AgAlSe2O8 in C2/m | GAM | formation energy per atom: -0.86 eV per atom
HfIrPtAu in Pmmm | LDA | formation energy per atom: -0.79 eV per atom
Mg4ZnS3Se2 in Cm | MACE-MPA-0 (machine-learned potential) | formation energy per atom: -1.22 eV per atom
Ba2Te2SeS in P1 | WC (remark: doubtful: it includes the strain energy of another functional's geometry) | formation energy per atom: -1.26 eV per atom
ZnGdPtGe2 in I-4m2 | HSE06 | formation energy per atom: -0.77 eV per atom
SrCuSn in P4/nmm | PET-OMat-S (machine-learned potential) | formation energy per atom: -0.40 eV per atom
Ba3SrHf2Se4S4 in P1 | PBEsol | formation energy per atom: -1.77 eV per atom
ScZrP2 in R-3m | r2SCAN | formation energy per atom: -1.64 eV per atom
V3Pb in Cmcm | SevenNet-0 (machine-learned potential) (remark: doubtful) | formation energy per atom: 0.26 eV per atom
SrMgCu in P4/nmm | rev-vdW-DF2 | formation energy per atom: -0.10 eV per atom
Cs4ZnP2 in R-3m | r2SCAN | formation energy per atom: -0.52 eV per atom
RbScC2S6 in R-3 | r²SCAN+D3(BJ)-ATM (remark: doubtful: it includes the strain energy of another functional's geometry) | formation energy per atom: -0.63 eV per atom